Calculated properties

We ran a collision-limit estimate on PBE0-D3(BJ) on the gas-phase reaction BHCl2 → BCl2 + H (remark: not checked against measurements) and found that its common logarithm of an upper bound on the high-pressure-limit rate constant in s⁻¹ at 200 °C is -29.6, its common logarithm of an upper bound on the high-pressure-limit rate constant in s⁻¹ at 300 °C is -21.5 and its common logarithm of an upper bound on the high-pressure-limit rate constant in s⁻¹ at 400 °C is -15.8. We ran r²SCAN+rVV10 on tetragonal (P42/nmc) Hf0.5Zr0.5O2 with Ti on 9.38% of the cation sites (stress-free, one quasi-random Zr15Hf14Ti3O64 cell) (remark: this method missed its lab check) and found that its total energy difference with respect to the polar Pca2_1 polymorph is 28.6 meV per formula unit. We ran r²SCAN+rVV10//rev-vdW-DF2 on H atom transfer from adsorbed CH3CH(CH3)CH(CH3)CH3 to the Al-terminated RuAl(100) surface, leaving CH3CH(CH3)C(CH3)CH3* (remark: not checked against measurements) and found that its reaction energy with each species adsorbed separately is 0.57 eV. We ran r²SCAN+rVV10 on the reaction Si-O + H2 → Si-H + H-O of one molecule with one Si-O bond in BPSG with an atomic ratio B:P:Si = 3:2:14 (modeled as Si28B6P4O75) (at one 1.62 Å bond picked as typical, with the attacked Si bonded to 4 O, and the leaving O to 2 Si at an angle of 143° to the bond) (remark: this method missed its lab check on reaction energies; the glass is a bond-switching model) and found that its reaction Gibbs energy at 25 °C and 1 bar partial pressure of each gas is 1.86 eV, its reaction Gibbs energy at 400 °C and 1 bar partial pressure of each gas is 2.33 eV and its reaction Gibbs energy at 900 °C and 1 bar partial pressure of each gas is 2.95 eV. We ran PBEsol on the band of the O-H stretch of hydrogen-bonded OH bonded to two Hf (2 modes per cell) at the reacting site before the step O-H* + WF6 → O-WF5* + HF on hydroxylated monoclinic HfO2(-111) with terminal and bridging OH densities of 2.3 and 2.3 nm⁻² respectively (1.3 nm² cell) (remark: such values missed their lab check in r2SCAN+rVV10) and found that its harmonic vibrational frequency (intensity-weighted average) is 2684 cm-1. We ran r²SCAN+rVV10 on polar orthorhombic (Pca21) Hf0.5Zr0.5O2 with Ba on 3.12% of the cation sites and compensating vacancies on 1.56% of the O sites ((111) film at 0% biaxial strain, one quasi-random Zr16Hf15BaO63 cell, single domain, axis 1 the long one and 3 along the polarization as counted from fluorite) (remark: not checked against measurements) and found that its d33,eff of a clamped film along the film normal is -2.66 pm/V. We ran ωB97M-V/SMD//B3LYP-D4 with no outer waters on aqueous-phase C6H13NO4 (singlet, protonated at alcohol O ×2 and amine N; ligand, in any protonation state: bicinate) and found that its HOMO level is -10.062 eV, its ε_LUMO (orbital may be diffuse) is 0.979 eV, its implicit-solvent free energy of solvation is -162.3 kJ/mol and its dipole moment is 15.43 D. When O on Ge's site in zinc-blende GeSi in F-43m is calculated with G0W0@r²SCAN + r²SCAN relaxation energies (remark: a less sure level; not converged with the cell's size; not checked against measurements), the acceptor ionization energy (0/−1) is 0.71 eV. When V_O at a (100) 180° domain wall in tetragonal PbTiO3 (with a and b clamped to SrTiO3, charge +2, defect at (0.5, 0.5, 0) of the non-polar parent's cell, one defect per 145 Å² of wall, wall moving held flat) is calculated with r²SCAN+rVV10 (remark: not checked against measurements), the domain-wall motion barrier without the defect, for the same wall area is 0.753 eV. We ran rev-vdW-DF2 on an ordered monolayer of the thiol C10H5F17S (R-SH → RS* + ½ H2, R = 1H,1H,2H,2H-perfluorodecyl) on clean copper (111) surface (3.64 molecules per nm², 2 per cell) (remark: this kind of calculation missed its lab check; without the metal adatoms that real thiolates bind; such changes were mostly too negative) and found that its work function shift ΔΦ on coating is 0.18 eV. We ran rev-vdW-DF2//r²SCAN+rVV10 on the reaction Hhfac → hfac* + H* (by O-H scission, opening one of the surface's Si-O bonds; Hhfac = hexafluoroacetylacetone (enol)) on methylated amorphous SiO2 with 2.8 Si-CH3/nm² and 1.4 OH/nm² (model of SiOCH) (1.45 nm² cell) (remark: r2SCAN+rVV10 missed its lab check on barriers; one patch of a glass that a learned potential made; the slab may have a lower form) and found that its transition-state energy relative to the adsorbed state is 1.73 eV and its saddle-point energy relative to the isolated reactants is 0.99 eV. We ran HSE06 on Al on Zr's site in HfZrO4 in P-1 (an ordered alloy) (remark: the host's gap may be too narrow; not checked against measurements) and found that its (+1/−1) level relative to the valence band maximum is 1.25 eV and its (+1/−1) level's depth below the conduction band minimum is 4.19 eV. When Al-site W (W_Al) in wurtzite aluminium nitride (in its lowest form at each charge) is calculated with HSE06 (remark: not checked against measurements), the hydrostatic strain-induced shift in formation energy for charge state q = +3 at ΔV/V = -1.5%, with EF at the valence band maximum is 141 meV, the hydrostatic strain-induced shift in formation energy for charge state q = +3 at ΔV/V = +1.5%, with EF at the valence band maximum is -137 meV, the ΔE_form (-2% biaxial strain, (001) plane, q = +3, EF at VBM) is -152 meV, the ΔE_form (+2% biaxial strain, (001) plane, q = +3, EF at VBM) is 147 meV, the formation energy at -1% strain under [100] uniaxial stress relative to the unstrained crystal, charge state +3, energetically most favourable orientation, Fermi level at the valence band maximum is -40 meV and the formation energy at +1% strain under [100] uniaxial stress relative to the unstrained crystal, charge state +3, energetically most favourable orientation, Fermi level at the valence band maximum is 33 meV. When NH3(ads) on NiSi2(111) with Si termination is calculated with detailed balance with unit sticking on optB88-vdW//rev-vdW-DF2 (remark: the same calculation in rev-vdW-DF2 missed its lab check on binding energies), the log10(kd/s⁻¹) for desorption at 200 °C is 8.3, the log10(kd/s⁻¹) for desorption at 300 °C is 9.5 and the log10(kd/s⁻¹) for desorption at 400 °C is 10.3. When H interstitial in amorphous In-Ga-Zn-O (In:Ga:Zn = 3:2:1) (174-atom sample no. 4) is calculated with HSE06 + transition-state theory with r²SCAN prefactors (remark: a learned potential made the glass; the activation energy is too high, to judge by measurements), the common logarithm of the defect's diffusion coefficient in cm² s⁻¹, charge state +1, 100 °C is -17.6, the common logarithm of the defect's diffusion coefficient in cm² s⁻¹, charge state +1, 200 °C is -14.3, the common logarithm of the defect's diffusion coefficient in cm² s⁻¹, charge state +1, 300 °C is -12.2 and the common logarithm of the defect's diffusion coefficient in cm² s⁻¹, charge state +1, 400 °C is -10.7. We ran LAK with a full core hole on r²SCAN geometries on an O atom (neighbours Ga at 1.85 Å (which has 4 O), Zn at 1.87 Å (3 O), Zn at 1.97 Å (4 O)) in low-density amorphous InGaZnO4 (5.53 g/cm³) (defect-free, quenched sample 3, 1 eV broadening, energy scale calibrated to ZnO's measured peak) (remark: such values missed their lab check; a learned potential made the glass) and found that its O K-edge absorption onset at a cross section of 0.25 Mb is 532.02 eV, its O K-edge XAS centroid (528–548 eV) is 538.57 eV, its O K-edge XANES peak energy (peak 1 of 3) is 534.2 eV, its E_peak (O K-edge XAS, 2nd of 3 peaks) is 538.1 eV and its O K-edge XAS peak energy E_peak (3rd of 3) is 543.0 eV.